First-principles data

We ran DFT-r2SCAN on K2BiSbTe4 (space group R-3m) and found that its ρ is 5.22 g/cc, its ΔE vs. competing phases is 1 meV atom⁻¹ and its cohesive energy of the solid is 2.63 eV per atom.

We ran DFT-r2SCAN on La2As3S (space group P21/m) and found that its ρ is 5.94 g/cc, its ΔE vs. competing phases is 118 meV atom⁻¹, its cohesive energy of the solid is 4.69 eV per atom and its density of states at the Fermi level is 0.39 per eV per atom.

We ran r²SCAN+U on Ca16YCu31O64 (space group P-1) and found that its ρ is 4.99 g/cc and its ΔE vs. competing phases is 17 meV atom⁻¹.

When Y7Sc4ReN12 (space group P3m1) is calculated with r²SCANh, the ρ is 6.17 g/cc and the ΔE vs. competing phases is 98 meV atom⁻¹.

When CsK3LaBi3S8 (space group R-3m) is calculated with r²SCAN+rVV10, the ρ is 4.64 g/cc, the ΔE vs. competing phases is 24 meV atom⁻¹ and the cohesive energy of the solid is 3.74 eV per atom.

We ran DFT-r2SCAN on Sr2AgP (space group R-3m) and found that its ρ is 3.95 g/cc, its ΔE vs. competing phases is 121 meV atom⁻¹ and its cohesive energy of the solid is 3.23 eV per atom.

We ran DFT-r2SCAN on InZr4N5 (space group I4/m) and found that its ρ is 7.46 g/cc, its ΔE vs. competing phases is 227 meV atom⁻¹, its cohesive energy of the solid is 6.34 eV per atom and its density of states at the Fermi level is 0.26 per eV per atom.

We ran optB86b-vdW on ruthenium(VIII) oxide (space group C2/c) and found that its ρ is 3.55 g/cc and its ΔE vs. competing phases is 16 meV atom⁻¹. As measured, RuO4 (C2/c) has a density of 3.29 g/cm³ (monoclinic, 298 K).

We ran r²SCAN+rVV10 on ordered Cd1.5Zn3.5Cl8 (space group Pm) and found that its ρ is 3.60 g/cc and its cohesive energy of the solid is 2.70 eV per atom.

When Ni3In2Si2 (space group P21/m) is calculated with DFT-r2SCAN, the ρ is 7.25 g/cc, the cohesive energy of the solid is 4.32 eV per atom and the density of states at the Fermi level is 0.26 per eV per atom.

We ran DFT-r2SCAN on Zn3BeAlAsS4 (space group C2) and found that its ρ is 3.79 g/cc, its ΔE vs. competing phases is 34 meV atom⁻¹ and its cohesive energy of the solid is 3.57 eV per atom.

When BaSr2La3Te6 (space group P-4m2) is calculated with DFT-PBEsol, the ρ is 5.95 g/cc, the ΔE vs. competing phases is 44 meV atom⁻¹ and the density of states at the Fermi level is 0.44 per eV per atom.

When K4AgAsSe (space group R3m) is calculated with r²SCAN+rVV10, the ρ is 2.80 g/cc, the ΔE vs. competing phases is 107 meV atom⁻¹ and the cohesive energy of the solid is 2.53 eV per atom.

We ran r²SCAN+rVV10 on CdTeI6 (space group R3) and found that its ρ is 5.26 g/cc, its ΔE vs. competing phases is 3 meV atom⁻¹ and its cohesive energy of the solid is 1.91 eV per atom.

We ran r²SCAN+U+rVV10 on Fe4Ge(BO3)4(SO4)2 (space group P-3) and found that its ρ is 3.92 g/cc and its ΔE vs. competing phases is 64 meV atom⁻¹.

When Hf2Pt2In (space group P42/mnm) is calculated with DFT-r2SCAN, the ρ is 15.02 g/cc, the ΔE vs. competing phases is -26 meV atom⁻¹, the cohesive energy of the solid is 6.33 eV per atom and the density of states at the Fermi level is 0.46 per eV per atom.

When MnFeCo2Si6 (space group Immm) is calculated with DFT-r2SCAN, the ρ is 5.63 g/cc, the ΔE vs. competing phases is 70 meV atom⁻¹, the cohesive energy of the solid is 4.84 eV per atom and the density of states at the Fermi level is 0.32 per eV per atom.

We ran DFT-r2SCAN on Mn2SbTe (space group I-42d) and found that its ρ is 4.81 g/cc, its ΔE vs. competing phases is 215 meV atom⁻¹, its cohesive energy of the solid is 3.02 eV per atom and its density of states at the Fermi level is 0.27 per eV per atom.

We ran r²SCAN+rVV10 on Sc4MgCl (space group P-6m2) and found that its ρ is 2.94 g/cc, its ΔE vs. competing phases is 100 meV atom⁻¹, its cohesive energy of the solid is 3.82 eV per atom and its density of states at the Fermi level is 0.82 per eV per atom.

We ran DFT-r2SCAN on Sc3Hf6Co8 (space group I4/mmm) and found that its ρ is 10.11 g/cc, its ΔE vs. competing phases is 17 meV atom⁻¹, its cohesive energy of the solid is 5.54 eV per atom and its density of states at the Fermi level is 0.52 per eV per atom.

We ran DFT-r2SCAN on zinc orthoperiodate (space group Pn-3) and found that its ρ is 6.05 g/cc, its ΔE vs. competing phases is 41 meV atom⁻¹ and its cohesive energy of the solid is 3.28 eV per atom.

When Ba(O2)4 (space group I41/a) is calculated with DFT-r2SCAN, the ρ is 2.52 g/cc and the cohesive energy of the solid is 3.41 eV per atom.

When LiMnPd14S16 (space group Cm) is calculated with DFT-r2SCAN, the ρ is 6.12 g/cc, the ΔE vs. competing phases is 31 meV atom⁻¹ and the cohesive energy of the solid is 3.94 eV per atom.

We ran DFT-r2SCAN on SmTiO2N (space group Pmn21) and found that its ρ is 6.87 g/cc.

When Ga2SbSe (space group P-3m1) is calculated with optB88-vdW, the ρ is 5.04 g/cc, the ΔE vs. competing phases is 96 meV atom⁻¹ and the density of states at the Fermi level is 0.08 per eV per atom.

When Cs2Ti6O6N3 (space group P21/c) is calculated with DFT-r2SCAN, the ρ is 5.18 g/cc, the ΔE vs. competing phases is 33 meV atom⁻¹, the cohesive energy of the solid is 6.10 eV per atom and the density of states at the Fermi level is 0.37 per eV per atom.

When AlGe2Se (space group R-3m) is calculated with r²SCAN+rVV10, the ρ is 4.38 g/cc and the cohesive energy of the solid is 4.07 eV per atom.

When NbCo5 (space group P4/mmm) is calculated with DFT-r2SCAN, the ρ is 9.24 g/cc, the ΔE vs. competing phases is 52 meV atom⁻¹, the cohesive energy of the solid is 5.00 eV per atom and the density of states at the Fermi level is 0.51 per eV per atom.

We ran DFT-r2SCAN on Pb2As2O7 (space group C2/m) and found that its ρ is 6.18 g/cc, its ΔE vs. competing phases is 41 meV atom⁻¹ and its cohesive energy of the solid is 4.23 eV per atom. In the lab, Pb2As2O7 (phase not stated) shows a density of 6.85 g/cm³ (given as specific gravity).

We ran DFT-PBEsol on Bi2Zr5O13 (space group P21/c) and found that its ρ is 6.96 g/cc and its ΔE vs. competing phases is 35 meV atom⁻¹.

When Ag4PbMg7Ga4Se16 (space group P-4) is calculated with DFT-r2SCAN, the ρ is 4.64 g/cc, the ΔE vs. competing phases is 35 meV atom⁻¹ and the cohesive energy of the solid is 3.36 eV per atom.

When RbBa2IO6 (space group R-3) is calculated with DFT-r2SCAN, the ρ is 5.61 g/cc, the ΔE vs. competing phases is 27 meV atom⁻¹ and the cohesive energy of the solid is 4.20 eV per atom.